DFT results

Cd5ZnSSe5 in P3m1 (biaxial ε∥ = -3%, (0001) plane) was studied in DFT-PBEsol (remark: doubtful: two programs disagree under PBEsol), where its energy relative to the unstrained cell equals 13.51 meV/atom.

Within HISS+SOC, InBiSe2 in R3m (55% unlike-species pairs, R3m ordering) (remark: doubtful: it includes the strain energy of another functional's geometry) is found to have an energy relative to the R3m order with 40% unlike pairs of 11.62 meV/atom.

Sr2OTe in P4/nmm (pressurized to 6 GPa) was studied in MGGAC, where its hole mass (harmonic mean over directions) equals 0.746 m_e and its median energy of the optical transitions equals 6.995 eV.

CuAlTe2 in Pmn21 was studied in SG4, where its shear modulus (Hill average) equals 22.12 GPa, its Young's modulus (Hill average) equals 58.61 GPa, its Poisson's ratio (Hill average) equals 0.325, its longitudinal speed of sound in a polycrystal equals 3.993 km/s and its transverse speed of sound in a polycrystal equals 2.035 km/s.

Within DFT-r2SCAN, ordered In0.8Al0.2P0.8As0.2 in R3m (biaxial ε∥ = -1%, (11-20) plane) is found to have a volume of 24.8 Å³ per atom.

Within rVV10, Sn3ZrSSe7 in Cm is found to have a lowest optical phonon at the zone centre (negative if imaginary) of 22.94 cm⁻¹.

Within DFT-PBEsol, TiVCr2N4 in Pmm2 (pressurized to 1.5 GPa) (remark: doubtful) is found to have a lattice constant a of 2.948 Å, a lattice constant b of 4.101 Å, a lattice constant c of 5.703 Å, a density of 6.235 g/cm³, a mean distance to the nearest neighbour of 2.028 Å and a shortest distance from Cr to its first shell of neighbours of 2.007 Å.

MgNbCo2 in Fm-3m was studied in PET-OMat-S (machine-learned potential) (remark: without LO-TO splitting), where its highest zone-center phonon frequency equals 332 cm⁻¹.

GaAl2BN4 in Imm2 was studied in DFT-HSE06, where its calculated smallest direct gap equals 4.058 eV.

Within MACE-MPA-0 (machine-learned potential), ordered Nb0.75Ta0.25Ru in P4/mmm is found to have an elastic constant C44 of 35.83 GPa, a Poisson's ratio (Hill average) of 0.358, a longitudinal speed of sound in a polycrystal of 4.926 km/s, a transverse speed of sound in a polycrystal of 2.314 km/s and an elastic Debye temperature of 306.7 K.

Ba2BiTaO6 in C2/m (-3% uniaxial strain along [010]) was studied in DFT-HSE06, where its longest distance from Ta to its first shell of neighbours equals 2.002 Å and its mean transverse strain equals 0.880 %.

γ-SeO2 in Pmc21 (-2% biaxial strain in the (001) plane) was studied in rev-vdW-DF2, where its energy relative to the unstrained cell equals 3.198 meV/atom and its mean in-plane stress, positive in tension equals -1.595 GPa.

ordered AlP0.8Sb0.2 in R3m (under uniaxial strain of +0.75% in the [0001] direction) was studied in HSE03, where its calculated smallest direct gap equals 1.291 eV.

Cu3Co4Ni5 in Pmm2 was studied in TPSS, where its net magnetic moment equals 0.79 μB per atom.

ordered AgCd0.5Zn1.5GaS4 in P1 (under uniaxial strain of -3% in the [010] direction) was studied in DFT-r2SCAN, where its longest distance from Cd to its first shell of neighbours equals 2.534 Å and its mean transverse strain equals 0.977 %.

ScPd2Ga4 in R-3m was studied in DFT-PBEsol, where its formation energy equals -0.65 eV per atom.